* CrSi2-type tantalum digermanide (0001) surface, 6.7 Å film: r²SCAN density of states within about 0.2 eV of the Fermi level 0.601 states/eV per atom
* Mo1 Nb1 Se8 W2 (Pmm2, orthorhombic), Sb-for-W substitution (Sb_{W}) (site 2 of 2), 1 in 4: PET-OMat-S (machine-learned potential) (remark: doubtful: it includes the strain energy of another functional's geometry) substitution energy 3.61 eV
* wurtzite magnesium selenide (11-20) surface, 6.3 Å film: PW91 electron affinity 3.22 eV
* C2 Ta1 V1 (110) surface (P4/mmm, tetragonal), 8.7 Å film: DFT-LDA density of states within about 0.2 eV of the Fermi level 0.573 states/eV per atom
* ordered W0.8Mo0.2 (R-3m, rhombohedral): AM05 calculated band gap 0.00 eV
* O1-CoO2 (P-3m1), sheet, 2 layers: PBE+D3(BJ) cleavage energy 0.34 J/m²
* Pd1 S1 Se1 (P21/c, monoclinic), neutral antisite Se on the S sublattice (Se_{S}), 24-atom cell, from the pure elements: GGA-PBEsol formation energy 0.08 eV
* N2 Sc1 Ti1 (P4/mmm, tetragonal): DFT-LDA density of states within about 0.4 eV of the Fermi level 0.267 states/eV per atom, highest zone-centre vibration of the computed cell 625.9 cm⁻¹
* Al3NAs2 (I-4m2): PET-OMAD-S (machine-learned potential) volume 17.8 Å³ per atom
* As5 Ga3 In3 P1 (Pmm2, orthorhombic), neutral As monovacancy (V_{As}) (site 1 of 3), 24-atom cell: GGA-PBEsol (remark: doubtful: the moment doesn't fit the electron count, so bands are partly filled on this k-mesh) net spin moment of the cell 0.667 μB, largest spin moment on one atom 0.076 μB
* iridium oxide (IrO2) (P42/mnm, tetragonal): rSCAN density of states within about 0.4 eV of the Fermi level 0.478 states/eV per atom
* ruthenium(IV) oxide (RuO2) (P42/mnm, tetragonal), (100) face, 11.2 Å film: r²SCAN density of states within about 0.2 eV of the Fermi level 0.541 states/eV per atom
* C3 Hf2 Ta1 (P-3m1, trigonal), neutral Hf monovacancy (V_{Hf}), 24-atom cell, from the pure elements: LAK (remark: doubtful: it includes the strain energy of another functional's geometry) formation energy 7.48 eV
* Na1 O2 S1 Ta1 (P4/mmm, tetragonal): GGA-PBE (remark: doubtful: it includes the strain energy of another functional's geometry) energy of mixing from NaTaO3 and NaTaS3 in the Pm-3m structure -10.22 meV/atom
* Al1 As1 In2 P2 (P3m1, trigonal), Si-for-As substitution (Si_{As}), 1 in 4: DFT-LDA substitution energy 1.29 eV
* Bi1 O2 Rb1 (001) surface (C2/c, monoclinic), 5.0 Å film: GGA-PBEsol electron affinity 2.12 eV